First-principles data

CrO3 in Pnma by r2SCAN with spin–orbit coupling => r2SCAN band gap with spin-orbit coupling 1.57 eV; vs lab value: CrO3 (phase not stated): optical gap 2.0 eV (crystalline phase)
B2FLi6O6Rb in Pnma by r2SCAN shifted to the HSE06 gap => n_∞ 1.53, optical permittivity ε_opt 2.33, refractive index at a wavelength of 589 nm 1.54, long-wavelength refractive-index anisotropy 0.040, Δn(589 nm) 0.042, constringence 72
CaPd4CuSn2 in R-3m by DFT (r2SCAN) => calcium electric field gradient (V_zz) -1.16 ×10²¹ V/m², asymmetry parameter of the electric field gradient at Ca 0.00, Ca NQCC (absolute value) 1.14 MHz, highest-frequency Ca NQR line 0.244 MHz, copper electric field gradient (V_zz) -1.38 ×10²¹ V/m², asymmetry parameter of the electric field gradient at Cu 0.00
Br5InRb2Sn in Cmc21 by r2SCAN+rVV10 => minimum tin–bromine bond distance d_min 2.91 Å, minimum indium–bromine bond distance d_min 3.00 Å, minimum rubidium–bromine bond distance d_min 3.49 Å
LaMo2O6 in P21 by r2SCAN+U => elastic stiffness constant C46 19.2 GPa
Ba3GaSb3 in Cmce by r2SCAN+rVV10 shifted to the HSE06 gap => calculated absorption edge offset above E_g 0.32 eV, direct-transition absorption onset at α = 10 × 10⁴ cm⁻¹ 1.62 eV, absorption coefficient at 589 nm from direct transitions 21 per μm, limiting efficiency of a 0.5-micrometre-thick solar cell based on the direct absorption spectrum 17.5 %
F6OSn4 in P212121 by DFT (r2SCAN) => r²SCAN energy gap without spin-orbit interaction 3.40 eV
Y3Mg3PtCuZn in P-6 by DFT (r2SCAN) => unscreened Drude plasma energy 3.76 eV, minimum unscreened ħω_p over polarizations 3.24 eV, position of the lowest plasmon resonance 12.44 eV, plasmonic quality factor −ε_1/ε_2 at 633 nm 0.49, solar absorptance of an opaque sample 35 %, T_lum (film thickness 10 nm) 27 %
AgAuO2 in Pmna by r2SCAN shifted to the HSE06 gap => n_∞ 2.69, optical permittivity ε_opt 7.25, refractive index at a wavelength of 589 nm 3.20, long-wavelength refractive-index anisotropy 0.303, Δn(589 nm) 0.321, direct-transition absorption onset at α = 1 × 10⁴ cm⁻¹ 2.21 eV
NiSc2Zn in P4/mmm by DFT (r2SCAN) => Im ε_inter at ħω = 0.5 eV 60, Im ε_inter at ħω = 0.75 eV 32, Im ε_inter at ħω = 1 eV 18, Im ε_inter at ħω = 1.25 eV 12, Im ε_inter at ħω = 1.5 eV 7.7, Im ε_inter at ħω = 2 eV 7.5
BaCl8Ge2Mn in P-1 by r2SCAN+U+rVV10 => E_VBM − E_VBM(opposite spin) 0.19 eV, absolute difference between majority- and minority-spin CBM energies 0.08 eV
CaGa2O6V in C2/c by r2SCAN+U => ΔE_f -2.47 eV per atom
Ba4Ni3C5 in C2/m by DFT (r2SCAN) => average net Bader charge per Ba atom 1.28 e, average net Bader charge per Ni atom -0.12 e, average net Bader charge per C atom -0.95 e
Cl7Cr3S in P3m1 by r2SCAN+U+rVV10 shifted to the HSE06 gap => index of refraction at 589 nm for light polarized perpendicular to the c-axis 2.25, refractive index at 589 nm for light polarized along c 2.10
GaO8Sb2Tl in Cmmm by DFT (r2SCAN) => number of electrons in occupied 6s states per Tl atom 0.7, DOS-weighted average of E − E_VBM over occupied Tl 6s states -5.67 eV, number of electrons in occupied 6p states per Tl atom 0.7, DOS-weighted average of E − E_VBM over occupied Tl 6p states -3.35 eV, number of electrons in occupied 4s states per Ga atom 0.5, DOS-weighted average of E − E_VBM over occupied Ga 4s states -6.04 eV
F5K3Zn in I4/mcm by DFT (r2SCAN) => effective mass of holes in the a–b plane 4.8 m₀
FeGeRhRu in F-43m by DFT (r2SCAN) => ΔE_f -0.32 eV per atom
Ca2O6PbTe in R3 by DFT (r2SCAN) => conduction-band density-of-states effective mass 1.3 m₀, effective density of states at the conduction band edge at 300 K 3.7e+19 cm⁻³, CB1–CB2 separation 1.38 eV, m_h* 3.5 m₀, density of states effective mass of holes 10 m₀, N_v at 300 K 8.4e+20 cm⁻³
AuBa2CaO6 in Fm-3m by DFT (r2SCAN) => average net Bader charge per Ba atom 1.60 e, average net Bader charge per Ca atom 1.56 e, average net Bader charge per Au atom 1.80 e, average net Bader charge per O atom -1.09 e
CuScY2 in Pnma by DFT (r2SCAN) => Y 4d contribution to N(E_F) in states per eV per Y atom 0.39, Sc 3d contribution to N(E_F) in states per eV per Sc atom 0.53, Cu 3d contribution to N(E_F) in states per eV per Cu atom 0.046
BaCu2Sr2 in P4/mbm by DFT (r2SCAN) => density of electronic states at ε_F 0.58 per eV per atom
RuZn4 in I4/m by DFT (r2SCAN) => small-sphere absorption in water over the 400–700 nm range 13 μm²/μm³, small-sphere absorption in water over the 700–1350 nm range 3.6 μm²/μm³
Be2F8NaZn in C2/m by DFT (r2SCAN) => minimum beryllium–fluorine bond distance d_min 1.53 Å, minimum zinc–fluorine bond distance d_min 1.90 Å, minimum sodium–fluorine bond distance d_min 2.26 Å
GeO5Sc5 in C2/m by DFT (r2SCAN) => crystal density 3.94 g/cc
CaCdP2Sr in Cmc21 by r2SCAN+rVV10 => ΔE_f -1.12 eV per atom
MgRb2Te4Th in P2/m by r2SCAN+rVV10 => mean atomic volume 37.0 A^3/atom
Rb3ZnNi2F9 in P-3m1 by r2SCAN+U => bulk modulus B_0 85 GPa
AlAuC2V4 in P-6m2 by DFT (r2SCAN) => bulk modulus B_0 197 GPa
AgIn2Ti in P4/mmm by DFT (r2SCAN) => mean imaginary part of the interband dielectric function from 800 to 2500 nm 28
CS2Sc6Se3 in C2/m by DFT (r2SCAN) (remark: metallic, and in good metals electrons carry most of the heat) => B/G 1.47, longitudinal wave speed c_L 6.50 km s⁻¹, transverse sound velocity 3.88 km s⁻¹, average sound velocity 4.29 km s⁻¹, θ_Debye 486 K, κ_min 1.1 W/(m K)
FeMn2O18Ta6 in C2/m by r2SCAN+U => iron electric field gradient (V_zz) 16.7 ×10²¹ V/m², asymmetry parameter of the electric field gradient at Fe 0.29
CsBa2LaBr8 in Pmmm by r2SCAN+rVV10 => E_above_hull 75 meV atom⁻¹, cohesion energy 4.10 eV per atom, crystal density 4.37 g/cc